First-principles data

Compound	Space group	Case	Functional	Remark	Result
otherwise H-terminated 4H-SiC(000-1) with bilayer steps	-	reaction NH2* → NH* + H* (decomposition of an adsorbed fragment; the group's H moves to a surface Si atom that is two bonds from its site) at two neighbouring atoms of a step's edge (Si-NH2 and bare Si), 2.62 nm² surface cell	HSE06-D3(BJ)//r2SCAN+rVV10	not checked against measurements	reaction energy 0.98 eV
bare GaAs(110)	-	-	HSE06 ΔSCF on r2SCAN+rVV10 geometries	its calibration, in a metal, may not carry over	core-level Ga 2p3/2 binding energy (interior line, about 4 Å deep, from the vacuum level, calibrated to one measured line) 1121.84 eV; core-level As 3d5/2 binding energy (interior line, about 4 Å deep, from the vacuum level, calibrated to one measured line) 45.74 eV
LiIrB	Fddd	r2SCAN structure, axes a < b < c	r2SCAN + Boltzmann transport with a constant mean free path	this method missed its lab check; the bands' parts of the mean Hall coefficient nearly cancel, so unequal scattering could change even its sign	ordinary weak-field Hall coefficient at 295 K (negative if electron-like) (field along a) 19.4 ×10⁻¹⁰ m³/C; ordinary weak-field Hall coefficient at 295 K (negative if electron-like) (field along b) 16.0 ×10⁻¹⁰ m³/C; ordinary weak-field Hall coefficient at 295 K (negative if electron-like) (field along c) -23.2 ×10⁻¹⁰ m³/C; ordinary weak-field Hall coefficient at 295 K (negative if electron-like) (averaged over directions) 4.06 ×10⁻¹⁰ m³/C
Si–Si oxidation in Si(OH)2F–SiH3 (Si cluster model) by CH3COOOH(aq)	-	1 M etchant, +3 explicit H2O, multi-step oxidation	ωB97M-V/SMD//B3LYP-D4	this method missed its lab check	electronic energy of the reactant complex relative to the separated reactants -46.5 kJ/mol; electronic energy of the first transition state relative to the separated reactants (Si-O forms and 2 H transfers) -6.1 kJ/mol; electronic energy of the intermediate relative to the separated reactants (adduct) -23.2 kJ/mol; electronic energy of the second transition state relative to the separated reactants (Si-O forms, Si-Si breaks, O-O breaks and H transfer) 0.0 kJ/mol; electronic energy of the product complex relative to the separated reactants -608.3 kJ/mol
wurtzite Al0.67Sc0.33N(0001) film sandwiched between two Al(111) electrodes under short-circuit boundary conditions	-	8 cation planes thick, ordered alloy with zigzag chains of the rarer cation, fcc Al strained to fit the film, abrupt single-domain model, with 2/3 N added for each outermost cation at its top interface, polarized away from the top interface, planes counted from the interface that the polarization points away from	r2SCAN+rVV10	not checked against measurements; an electrode reconstructed	density of states at the Fermi level in cation plane 7 0.0063 per eV per cation; density of states at the Fermi level in cation plane 8 0.045 per eV per cation
Hf0.5Zr0.5O2:Mg (Pca2₁, 3.12% cation-site substitution, 1.56% of O sites vacant for charge balance)	-	(111) layer under equibiaxial strain of -2%, one Zr16Hf15MgO63 special quasi-random cell, domain-wall-free switching through Pbcm with oxygen displaced across the cation layers	HSE06 on r2SCAN+rVV10 geometries	not checked against measurements	switching barrier 157.6 meV per formula unit
a-SiO2 slab with 4.1 surface OH per nm²	-	reaction O-H* + Ru(dmpd)2 → O-Ru(dmpd)* + Hdmpd (Ru(dmpd)2 = bis(2,4-dimethylpentadienyl)ruthenium), 10 Pa gas pressure, 1.45 nm² cell	transition-state theory on r2SCAN+rVV10	not checked against measurements; one patch of a glass that a learned potential made; the slab has a lower form	Arrhenius activation energy of desorption of the gaseous product (250 °C) 1.55 eV; log10 of the prefactor of desorption of the gaseous product in s⁻¹ (250 °C) 19.7; log10 of the rate constant of desorption of the gaseous product in s⁻¹ (250 °C) 4.7
gas-phase dissociative ionization e⁻ + PEt → P⁺ + C2H5 + 2 e⁻	-	-	B2GP-PLYP-D3(BJ)//ωB97X-D3(BJ)	not checked against measurements	thermochemical threshold energy at 0 K 12.88 eV